Within r2SCAN meta-GGA, trigonal intermetallic Fe5Co [No. 164] is found to have a calculated band gap of 0.00 eV. Within r2SCAN+U, cubic Pb2MnTeO6 [No. 225] is found to have a largest spin moment within a sphere of 4.17 μB. Within r2SCAN meta-GGA, YCrPaO6 [P312] is found to have a nearest neighbours (Cr–O) of 1.94 Å, a nearest neighbours (Pa–O) of 2.20 Å and a nearest neighbours (Y–O) of 2.23 Å. monoclinic K3Ta2AsSe11 [No. 9] was studied in r2SCAN with spin–orbit coupling, where its r2SCAN gap with the coupling equals 1.42 eV. InPO3 [P-421c] was studied in r2SCAN+rVV10 shifted to the HSE06 gap, where its onset of direct absorption at 1 per μm equals 2.99 eV, its calculated onset above band gap equals 0.09 eV, its onset of direct absorption at 10 per μm equals 3.59 eV, its direct absorption at 589 nm equals 0.00 per μm and its efficiency of an ideal solar cell 0.5 μm thick by direct absorption equals 4.4 %. orthorhombic sodium lithium tin sulfide (NaLiSn2S4) [No. 42] was studied in r2SCAN meta-GGA, where its wavelength (dip in reflectance) equals 460 nm and its reflectance (dip in reflectance) equals 20 %. Within r2SCAN+U+rVV10, orthorhombic MnC5O5I [No. 63] is found to have an electron mass (along a) of 2.1 m_e, an electron mass (along c) of 2.5 m_e and an electron mass (along b) of 3.7 m_e. monoclinic Cs4CmO4 [No. 12] was studied in r2SCAN+rVV10, where its nearest neighbours (Cm–O) equals 2.10 Å and its nearest neighbours (Cs–O) equals 2.73 Å.